[HSE06 hybrid DFT] tetragonal C₁₆H₈O₁₀V₂ [No. 98]: calculated minimum vertical gap between the valence and conduction bands = 3.14 eV
[r2SCAN meta-GGA] Zr6RhIn2 [P-62m]: electric field gradient Vzz at Rh = 19.6 ×10²¹ V/m², ηQ(Rh) = 0.00, electric field gradient Vzz at In = 16.6 ×10²¹ V/m², ηQ(In) = 0.00, abs(CQ) for In = 309 MHz, maximum indium nuclear quadrupole resonance (NQR) frequency = 51.5 MHz
[r2SCAN meta-GGA] LaPd2Pt [P4/mmm]: calculated band gap = 0.00 eV
[r2SCAN+rVV10] triclinic AgAlBr₂Cl₂ [No. 1]: hole eff. mass (17° from [111]) = 2.2 mₑ, hole eff. mass (20° from [11̄1̄]) = 7.0 mₑ, hole eff. mass (16° from [011̄]) = 13 mₑ
[r2SCAN meta-GGA] cubic AgCaGeLa [No. 216]: reflectance (λ = 450 nm) = 64 %, reflectance (λ = 550 nm) = 53 %, reflectance (λ = 633 nm) = 44 %, reflectance (λ = 650 nm) = 44 %
[r2SCAN meta-GGA] orthorhombic Br₂O₄Pb₃Po [No. 38]: conduction-band effective mass = 0.39 mₑ
[r2SCAN meta-GGA] trigonal Ag₃ScZn₈ [No. 156]: Zn–Zn nearest-neighbor distance = 2.46 Å, minimum Ag–Zn interatomic distance = 2.90 Å, minimum Sc–Zn interatomic distance = 2.95 Å
[r2SCAN+rVV10] tetragonal CaFS₂Sn [No. 129]: N(EF) with SOC = 0.13 per eV per atom
[r2SCAN meta-GGA] cubic MgPd₂Pt [No. 225]: L* value = 81, a* = -5, CIE b* = 3, CIELAB chroma C* = 6
[r2SCAN+rVV10 shifted to the HSE06 gap] Ba3NbAs3O [Pnma]: refractive index n along [100] at λ = 589 nm = 3.04, b-axis refractive index at 589 nm = 3.99, real part of the refractive index for E ∥ c at 589 nm = 3.70
[r2SCAN meta-GGA] tetragonal AlPd₆Sc [No. 123]: reflectance (λ = 450 nm) = 63 %, reflectance (λ = 550 nm) = 60 %, reflectance (λ = 633 nm) = 56 %, reflectance (λ = 650 nm) = 55 %
[r2SCAN+rVV10] In2Sb [P-3m1]: mean atomic volume = 28.5 A^3/atom
[r2SCAN meta-GGA] tetragonal GaHfNi₆ [No. 123]: calculated band gap = 0.00 eV
[r2SCAN meta-GGA] ZnSO4 [Cmcm]: r²SCAN bandgap excluding SOC = 4.54 eV
[r2SCAN meta-GGA] rhombohedral AlLa₂Pd [No. 160]: mean atomic volume = 25.4 A^3/atom
[r2SCAN+U] rhombohedral FeNa₂O₆Te [No. 146]: density of states effective mass for electrons = 2.8 mₑ, electron effective density of states (Nc) at 300 K = 1.2e+20 cm⁻³, energy offset of the next same-spin conduction band = 3.69 eV, energy separation to the opposite-spin conduction band minimum = 1.27 eV, mh = 5.8 mₑ, hole DOS effective mass = 6.4 mₑ
[r2SCAN meta-GGA] tetragonal Pd₄VW [No. 123]: incompressibility = 198 GPa
[r2SCAN + spin-orbit coupling] Cs2HfSeS2 [Cmcm]: magnitude of the valence-band spin splitting = 0.00 meV, valence-band spin-splitting coefficient α = 0.00 eV Å, conduction-band spin splitting Δc = 0.00 meV, spin-splitting strength α in the conduction band = 0.00 eV Å
[r2SCAN+U] Rb3AgCu2F9 [P-1]: formation energy per atom = -2.28 eV atom⁻¹
[r2SCAN+U+rVV10] trigonal BaCl₆CrCs [No. 149]: Cs 5p orbital occupancy per atom = 6.0, cesium 5p band centre (filled states only, valence band top at zero) = -6.06 eV, Ba 5p orbital occupancy per atom = 6.0, barium 5p band centre (filled states only, valence band top at zero) = -10.57 eV, Cr 3d orbital occupancy per atom = 4.4, chromium 3d band centre (filled states only, valence band top at zero) = -1.73 eV
[r2SCAN+U] triclinic CoMn₃Ni₂O₂₄P₆ [No. 1]: C45 = 1.4 GPa, C46 = -5.3 GPa, C56 = 18.1 GPa
[r2SCAN meta-GGA] cubic CuPtScZn [No. 216]: formation energy per atom = -0.66 eV atom⁻¹
[r2SCAN meta-GGA] monoclinic AmF₇Ta [No. 11]: density of states effective mass for electrons = 7.8 mₑ, electron effective density of states (Nc) at 300 K = 5.4e+20 cm⁻³, energy offset of the next same-spin conduction band = 0.00 eV, energy separation to the opposite-spin conduction band minimum = 0.25 eV, hole DOS effective mass = 29 mₑ, effective valence band density of states (300 K) = 3.9e+21 cm⁻³
[r2SCAN meta-GGA] orthorhombic AuCaPtSr [No. 38]: bulk resistivity times mean free path along the axis where the product is largest = 31.3 ×10⁻¹⁶ Ω m²
[r2SCAN meta-GGA] monoclinic Hf₅N₅Zr [No. 12]: ⟨q_Bader⟩(Hf) = 1.61 e, ⟨q_Bader⟩(Zr) = 1.98 e, ⟨q_Bader⟩(N) = -2.00 e
[r2SCAN+rVV10] cubic Br₆Cs₂PuSc [No. 225]: formation energy per atom = -1.88 eV atom⁻¹
[r2SCAN meta-GGA] orthorhombic Cu₄Ge₄La₃ [No. 71]: absorption cross section per particle volume (C_abs/V) for a small sphere immersed in water, 400 to 700 nm = 11 μm²/μm³, absorption cross section per particle volume (C_abs/V) for a small sphere immersed in water, 700 to 1350 nm = 4.3 μm²/μm³
[r2SCAN shifted to the HSE06 gap + spin-orbit coupling] monoclinic I₆InRh [No. 5]: calculated absorption onset relative to the band gap = 0.23 eV, absorption threshold for vertical transitions at α = 10 μm⁻¹ = 2.28 eV, direct absorption coefficient at 589 nm = 0.00 per μm, η_max of an ideal 0.5 μm thick solar cell (direct transitions only) = 16.0 %
[r2SCAN meta-GGA] tetragonal La₂Ni₄PSb₃ [No. 115]: N(EF) with SOC = 0.38 per eV per atom
[r2SCAN meta-GGA] β-zinc orthoarsenite: electron effective mass along a direction 17° from [001] = 1.4 mₑ, effective electron mass at 17° to the a* axis = 1.7 mₑ, electron effective mass along b = 2.2 mₑ
[r2SCAN meta-GGA] hexagonal Nd₂RhSi₃ [No. 191]: C11 = 232 GPa, C12 = 76.8 GPa, C13 = 53.8 GPa, C33 = 145 GPa, C44 = 57.1 GPa
[r2SCAN+rVV10] monoclinic C₁₂H₈CuN₆O₇ [No. 15]: b-axis hole effective mass = 32 mₑ